Calculated properties

hydroxylated α-Al2O3(0001) termination with 15.3 μ-OH/nm², N atom (bonded to H, and to O of the surface; accepting 2 H bonds from O) of intact adsorbed NH, coverage 0.73 per nm² / HSE06 ΔSCF on r2SCAN+rVV10 geometries (remark: not checked against measurements; at best metastable, as a reacted form is lower; less sure, as electrons probably drifted into a level that the hole pulls down) / shift in N 1s core ionisation energy relative to nitrogen attached to 3 H in NH3 gas: -3.23 eV
argutite (GeO2), (N_O + N_O) complex, charge +2, atom: N with 1 N at 1.24 Å and 1 Ge at 1.82 Å, part of the defect / HSE06 ΔSCF on r2SCAN geometries (remark: such values missed their lab check) / N 1s XPS chemical shift vs. N on the O site (q = -1): 5.22 eV
bare Si(100), with buckled dimers (p(2×2)), N atom (bonded to 2 C and Ti, and to Si of the surface; one of 2 alike) of intact adsorbed Ti(NMe2)4, coverage 0.85 per nm² / r2SCAN ΔSCF on r2SCAN+rVV10 geometries (remark: not checked against measurements; partly dissociated, with a bond stretched by over 18%) / N 1s core-electron binding energy shift ΔCEBE relative to N with 2 C and Ti as bonded neighbours in Ti(NMe2)4 vapour: 1.40 eV / initial-state part of the N 1s shift (relative to N bonded to 2 C and Ti in gaseous Ti(NMe2)4): 3.00 eV / final-state (screening) part of the N 1s shift (relative to N bonded to 2 C and Ti in gaseous Ti(NMe2)4): -1.60 eV
bare W(110), N atom (in C8H22MoN4; bonded to 2 C and Mo, and to W of the surface; N-C 1.44 to 1.46 Å, N-Mo 2.29 Å, N-surface W 2.14 Å; one of 2 alike) of reacted Mo(NMe2)4 (split into C8H22MoN4 (on W) and 2 × H (on W)), coverage 0.88 per nm² / PBEsol ΔSCF on r2SCAN+rVV10 geometries (remark: not checked against measurements; other products may be lower) / core-level N 1s binding-energy shift (relative to N bonded to 2 C and Mo in gaseous Mo(NMe2)4, after adding the adsorbate-free surface's work function): -0.11 eV
α-cristobalite SiO2(101) with 2.4 OSiMe3 and 2.4 OH per nm², N atom (in C4H12N2Sn, which has no bond to the surface; bonded to 2 C and Sn; one of 2 alike) of reacted Sn(NMe2)4 (split into C4H12N2Sn (with no bond to the surface), C2H6N (on Si) and C3H9N (with CH3 from the slab, with no bond to the surface)), coverage 0.61 per nm² / PBEsol ΔSCF on r2SCAN+rVV10 geometries (remark: not checked against measurements; one of several forms of this termination; other products may be lower) / N 1s core-electron binding energy shift (ΔCEBE) relative to N attached to 2 C and one Sn in gaseous Sn(N(CH3)2)4: -1.53 eV
Mo(110)-(2×1) with 0.5 ML of O in threefold hollow sites, N atom (in C2H6N; bonded to 2 C, and to 2 Mo of the surface) of reacted ZrCp(NMe2)3 (split into C9H17N2Zr (on Mo and O) and C2H6N (on Mo)), coverage 0.89 per nm² / RPBE ΔSCF on r2SCAN+rVV10 geometries (remark: not checked against measurements; other products may be lower) / shift in nitrogen 1s binding energy from that of nitrogen bonded to 2 C and Zr in gaseous cyclopentadienyl tris(dimethylamino)zirconium, after addition of the adsorbate-free surface's work function: 0.36 eV
wurtzite GaN (P63mc, no. 186), (Ga_i + P_N) complex, charge +1, atom: N with 5 Ga at 1.99 to 2.18 Å, 2.2 Å from the defect / HSE06 ΔSCF on r2SCAN geometries (remark: such values missed their lab check) / binding-energy shift of the N 1s photoemission peak from its position in the defect-free material: 0.76 eV
beta-Si3N4 (P63/m, no. 176), (Si_N + O_N) complex, charge 0, on the N site with 3 Si at 1.73 to 1.74 Å, atom: N with 3 Si at 1.72 to 1.75 Å, 2.8 Å from the defect / PBEsol ΔSCF on r2SCAN geometries (remark: such values missed their lab check) / N 1s binding energy shift with respect to the corresponding site in the pristine bulk: 0.29 eV / ΔEB(N 1s) relative to the perfect-crystal N site average: 0.38 eV